Simulation summary

Compound	Space group	Case	Method	Remark	Result
Na2TeI6	R-3, rhombohedral	-	HSE06+D3	doubtful	harmonic average of the effective mass of holes over crystal directions 2.044 m_e
CsNa2TaS4	I-42m	-	r²SCAN+SOC	doubtful	harmonic average of the effective mass of holes over crystal directions 1.862 m_e
Cs2AuCuSe2	C2/m, monoclinic	-	PBEsol	doubtful	harmonic average of the effective mass of holes over crystal directions 0.379 m_e
PbGe2Br6	C2/m, monoclinic	2D slab, 2-layer	r²SCAN+rVV10	-	harmonic average of the effective mass of holes over crystal directions 1.676 m_e
In3Ga5Al2P6As4	C2, monoclinic	-	r2SCAN	-	harmonic average of the effective mass of holes over crystal directions 0.206 m_e; ΔH_mix relative to In4AlP3As2 (I-4m2) and Ga4AlP3As2 (I-4m2) 15.76 meV atom⁻¹
Be3SeS2	C2/m, monoclinic	-	sX-LDA	-	harmonic average of the effective mass of holes over crystal directions 0.578 m_e
AcGaF6	R-3m	-	r2SCAN	doubtful	harmonic average of the effective mass of holes over crystal directions 2.637 m_e
MgCd2Zn2Se5	R3m, rhombohedral	-	LDA	-	harmonic average of the effective mass of holes over crystal directions 0.231 m_e